r²SCAN gives trigonal Ir2Si3 (iridium silicide) in P-3m1, trigonal a bulk modulus of 221 GPa.
r2SCAN+rVV10 gives monoclinic CaPbI4 (calcium lead iodide) in C2/m, monoclinic a bulk modulus of 14 GPa.
r²SCAN gives trigonal Ag-Zn-Al compound AgZnAl in P-3m1, trigonal a bulk modulus of 99 GPa.
r²SCAN predicts that rhombohedral LaCo12B6 (lanthanum cobalt boride) in R-3m, rhombohedral has a bulk modulus of 210 GPa.
r²SCAN gives monoclinic ZnSnP2 (zinc tin phosphide) in Cm, monoclinic a bulk modulus of 74 GPa. When ZnSnP2 (chalcopyrite, I-42d) is measured, the bulk modulus is 69.4 GPa (298 K).
r²SCAN gives tetragonal Pt2ThO4 (platinum thorium oxide) in I41/a, tetragonal a bulk modulus of 203 GPa.
r²SCAN gives rhombohedral KMg4P3 (potassium magnesium phosphide) in R-3m, rhombohedral a bulk modulus of 44 GPa.
r²SCAN predicts that tetragonal SrCa2SbI3 in P4/mmm, tetragonal has a bulk modulus of 28 GPa.
r2SCAN+rVV10 gives trigonal Cs2Ba2SrO4 (cesium barium strontium oxide) in P-3m1, trigonal a bulk modulus of 35 GPa.
r²SCAN predicts that orthorhombic MgCdBe2S4 (magnesium cadmium beryllium sulfide) in C2221, orthorhombic has a bulk modulus of 69 GPa.
r²SCAN gives monoclinic ScZr5N6 (scandium zirconium nitride) in C2/m, monoclinic a bulk modulus of 256 GPa.
r²SCAN gives Bi2Sc3Zr3N4 in Pnnm a bulk modulus of 145 GPa.
r²SCAN predicts that orthorhombic BeAlVO4 (beryllium aluminum vanadium oxide) in Pnma, orthorhombic has a bulk modulus of 225 GPa.
r²SCAN gives Al2TeO6 in Pnma a bulk modulus of 198 GPa.
r²SCAN predicts that K2CuNbOTe3 in P21/c has a bulk modulus of 18 GPa.
PBEsol gives Ca2NiSi3 in Pmmn a bulk modulus of 78 GPa.
r²SCAN gives hexagonal RhBO3 in P-62c, hexagonal a bulk modulus of 178 GPa.
r2SCAN+rVV10 gives YSn2O3Cl in P4/nmm a bulk modulus of 50 GPa.
r2SCAN+U gives monoclinic Ac6Zn4O13 (actinium zinc oxide) in Cm, monoclinic a bulk modulus of 105 GPa.
r²SCAN predicts that tetragonal Li2SrAl2O2N2 in P42/m, tetragonal has a bulk modulus of 116 GPa.
r²SCAN gives tetragonal Pd5ZnSe (palladium zinc selenide) in P4/mmm, tetragonal a bulk modulus of 152 GPa.
r²SCAN predicts that rhombohedral Ti-Cr-Tc compound Ti3Cr2Tc2 in R-3m, rhombohedral has a bulk modulus of 141 GPa.
r2SCAN+rVV10 gives cubic Ce2Y2O7 (cerium yttrium oxide) in Fd-3m, cubic a bulk modulus of 172 GPa.
r²SCAN predicts that tetragonal PdBi2 has a bulk modulus of 52 GPa.